Simulation summary

When the point defect Mo_Te (q = 0) in 2H-molybdenum ditelluride (24-atom supercell at -2% equibiaxial strain parallel to (0001), Te-rich growth conditions) is calculated with r2SCAN+rVV10 (remark: doubtful: it includes the strain energy of another functional's geometry), the defect formation energy is 5.16 eV.

When a neutral H interstitial in beta-Si3N4 (space group P63/m) (28-atom cell, N-rich) is calculated with LDA (remark: doubtful: it includes the strain energy of another functional's geometry), the defect formation energy is 3.04 eV.

When the point defect Va_O (q = 0) (site 3 of 3) in GeSi3O8 (space group #65) (48-atom simulation cell, with respect to the elemental phases) is calculated with r2SCAN, the defect formation energy is 6.80 eV.

When the point defect Va_La (q = 0) in B1 lanthanum antimonide (32-atom cell, Sb-rich growth conditions) is calculated with PBE, the defect formation energy is 2.86 eV.

We ran PET-OMAD-S (machine-learned potential) on the point defect Va_Ge (q = 0) (site 2 of 3) in Ge3Si11 (space group #8) (56-atom cell, Ge-rich growth conditions) and found that its defect formation energy is 2.84 eV.

We ran PET-OMAD-S (machine-learned potential) on the point defect Ge_i (q = 0) in Sn5GeSi4 (space group #8) (30-atom simulation cell, with respect to the elemental phases) and found that its defect formation energy is 1.42 eV.

We ran WC on the point defect La_Ba (q = 0) in Ba2LaNbO6 (space group #12) (30-atom simulation cell, with respect to the elemental phases) (remark: doubtful: it includes the strain energy of another functional's geometry) and found that its defect formation energy is 0.52 eV.

We ran RPBE on the point defect Sn_i (q = 0) in SnGeSi14 (space group #111) (32-atom simulation cell, with respect to the elemental phases) (remark: doubtful: it includes the strain energy of another functional's geometry) and found that its defect formation energy is 4.43 eV.

When the point defect Va_Si (q = 0) (site 3 of 4) in GeSi2 (space group #12) (72-atom cell, Ge-rich growth conditions) is calculated with PBEsol (remark: doubtful), the defect formation energy is 2.20 eV.

When the point defect Li_i (q = 0) in Sn3GeO8 (space group #10) (24-atom simulation cell, with respect to the elemental phases) is calculated with revPBE+D3(BJ), the defect formation energy is -1.61 eV.

When a neutral Si vacancy (site 1 of 3) in Sn2Ge3Si3 (space group P1) (32-atom cell, from the pure elements) is calculated with r2SCAN (remark: doubtful: it includes the strain energy of another functional's geometry), the defect formation energy is 2.15 eV.

We ran SevenNet-0 (machine-learned potential) on a neutral Nb vacancy in HfNbC2 (space group P4/mmm) (32-atom cell, from the pure elements) and found that its defect formation energy is 5.22 eV.

When a neutral Ca-on-Ge antisite in Ca2Pd3Ge (space group R-3m) (24-atom cell, from the pure elements) is calculated with r2SCAN, the defect formation energy is 2.58 eV.

When the point defect Va_O (q = 0) (site 3 of 3) in ZnV2O6 (zinc metavanadate) (space group #5) (36-atom simulation cell, with respect to the elemental phases) is calculated with r2SCAN (remark: doubtful: it includes the strain energy of another functional's geometry), the defect formation energy is 3.77 eV.

When the point defect Sb_As (q = 0) (site 2 of 2) in Ga4PAs2Sb (space group #25) (32-atom simulation cell, with respect to the elemental phases) is calculated with MACE-MPA-0+D3(BJ) (machine-learned potential), the defect formation energy is 0.57 eV.

We ran LDA on the point defect Va_Ti (q = 0) in HfTiS2Se2 (space group #10) (24-atom simulation cell, with respect to the elemental phases) (remark: doubtful: it includes the strain energy of another functional's geometry) and found that its defect formation energy is 6.62 eV.

When the point defect Y_Sc (q = 0) (site 3 of 3) in Y2Sc3InN6 (space group #8) (24-atom simulation cell, with respect to the elemental phases) is calculated with PET-OMat-S (machine-learned potential), the defect formation energy is 0.31 eV.

We ran PBEsol on a neutral Si-on-Nb antisite in NbSiC2 (space group P3m1) (36-atom cell, from the pure elements) and found that its defect formation energy is -0.47 eV.

When the point defect Va_H (q = 0) (site 2 of 2) in KZnLaH6 (space group #156) (54-atom simulation cell, with respect to the elemental phases) is calculated with r2SCAN, the defect formation energy is 1.18 eV.

We ran PET-OMat-S+D3(BJ) (machine-learned potential) on the point defect Va_Na (q = 0) in hexagonal sodium bismuthide (space group #194) (24-atom cell, Bi-rich growth conditions) and found that its defect formation energy is 0.45 eV.

We ran MACE-MPA-0 (machine-learned potential) on the point defect Cu_i (q = 0) in WSiC2 (space group #156) (36-atom simulation cell, with respect to the elemental phases) (remark: doubtful) and found that its defect formation energy is 2.60 eV.

We ran PBE on the point defect O_i (q = 0) in α-NaFeO2-type sodium indate (biaxial ε_∥ = +2.4%, (0001) plane in the ordered lattice's basis, cell size 28 atoms, μ_i at pure-element values) and found that its defect formation energy is 1.16 eV.

When the point defect Va_Ge (q = 0) (next to 4 Si) in SnSi3Ge4 (space group #38) (referenced to the elemental phases, 32 atoms per supercell, biaxial ε_∥ = -2% in (001)) is calculated with vdW-DF-C09 (remark: doubtful: it includes the strain energy of another functional's geometry), the defect formation energy is 3.06 eV.

When the point defect Va_N (q = 0) (site 2 of 2) in β-germanium nitride (28-atom cell, Ge-rich growth conditions) is calculated with MACE-MPA-0 (machine-learned potential), the defect formation energy is 1.75 eV.